{"compound": "Sr2IrRhN2", "space_group": "Pmmm", "method": "MACE-MPA-0 (machine-learned potential)", "incompressibility [GPa]": 80}
{"compound": "Al2BGaN4", "space_group": "I-4", "method": "PBEsol", "CBM effective mass [m0]": 0.47}
{"compound": "ClN2Na2", "space_group": "C2/m", "method": "vdW-DF3-opt2", "calculated bandgap energy [eV]": 0.00}
{"compound": "Lu4SnN2S", "space_group": "P-6m2", "method": "r2SCAN", "density [g/cc]": 10.35, "mean nearest-neighbour distance [Å]": 2.504, "lattice constant a [Å]": 3.468, "c lattice constant [Å]": 13.53, "average distance from the Lu site to its 3 nearest neighbors [Å]": 2.367}
{"compound": "LaCoNiAs2", "space_group": "I-4m2", "method": "optB86b-vdW", "net magnetization [μB per atom]": 0.13}
{"compound": "NaAg2InCl6", "space_group": "R3", "method": "PBEsol", "elastic stiffness c33 [GPa]": 39.75, "elastic stiffness c44 [GPa]": 7.70, "Poisson's ratio (Hill)": 0.394, "polycrystalline longitudinal sound velocity [km s⁻¹]": 3.348, "polycrystalline shear wave velocity [km s⁻¹]": 1.402, "Debye temperature (elastic) [K]": 164.4}
{"compound": "As2BaNiV", "space_group": "I-4m2", "method": "SevenNet-0 (machine-learned potential)", "lowest optical phonon frequency at Γ (imaginary shown as negative) [cm⁻¹]": 69.57}
{"compound": "C3Hf2Mo2", "space_group": "I4/mmm", "method": "PBEsol", "average volume per atom [Å^3/atom]": 12.3}